First-principles data

r2SCAN meta-GGA gives a Ga atom (neighbours O at 1.85, 1.86, 1.86 and 1.87 Å; nearest metal Ga at 3.11 Å; 1.67 Å from the defect) at an O vacancy (charge +1; the missing O was bonded to 2 Ga and 1 Zn; nearest metals Ga at 1.7 Å, Ga at 2.5 Å, Zn at 2.8 Å, Ga at 3.4 Å and Ga at 3.6 Å) in gallium zinc oxide (amorphous, 5 Ga per 1 Zn) (remark: not checked against measurements; a learned potential made the glass; it may ionize in a larger cell; this method's Ga and In couplings were 30 to 70% too small in two measured radicals; the isotropic part lacks core polarization; this form is never the stable one in HSE06) an A_iso(⁶⁹Ga) of 257 MHz, a principal value of A(⁶⁹Ga) with the smallest magnitude of 252 MHz, a ⁶⁹Ga HFC tensor principal value of intermediate magnitude of 252 MHz and a largest-magnitude principal value of the ⁶⁹Ga hyperfine tensor of 267 MHz.
r2SCAN meta-GGA gives a Ga atom (neighbours O at 1.80, 1.83, 1.85 and 1.86 Å; nearest metal In at 2.98 Å; 4.4 Å from the defect) at an O vacancy (charge +1; the missing O was bonded to 2 Ga and 1 Zn; nearest metals Ga at 1.8 Å, Zn at 2.1 Å, Ga at 2.7 Å, Zn at 3.1 Å and Zn at 3.6 Å) in low-density amorphous structure of InGaZnO4 at 5.24 grams per cubic centimetre (remark: not checked against measurements; a learned potential made the glass; this method's Ga and In couplings were 30 to 70% too small in two measured radicals; the isotropic part lacks core polarization; this form is never the stable one in HSE06) an A_iso(⁶⁹Ga) of 66.7 MHz, a principal value of A(⁶⁹Ga) with the smallest magnitude of 64.1 MHz, a ⁶⁹Ga HFC tensor principal value of intermediate magnitude of 64.4 MHz and a largest-magnitude principal value of the ⁶⁹Ga hyperfine tensor of 71.7 MHz.
r2SCAN meta-GGA predicts that a Ga atom (neighbours O at 1.92, 1.96, 1.97, 2.09, 2.14 and 2.17 Å; nearest metal Ga at 3.08 Å; 4.97 Å from the defect) at interstitial H (charge 0; as a hydroxyl; nearest metals Ga at 2.4 Å, Ga at 2.6 Å, Ga at 2.6 Å, Ga at 3.2 Å and Ga at 3.2 Å) in amorphous Ga2O3 (remark: not checked against measurements; a learned potential made the glass; this method's Ga and In couplings were 30 to 70% too small in two measured radicals; the isotropic part lacks core polarization; this form is never the stable one in HSE06) has an A_iso(⁶⁹Ga) of 249 MHz, a principal value of A(⁶⁹Ga) with the smallest magnitude of 244 MHz, a ⁶⁹Ga HFC tensor principal value of intermediate magnitude of 245 MHz and a largest-magnitude principal value of the ⁶⁹Ga hyperfine tensor of 257 MHz.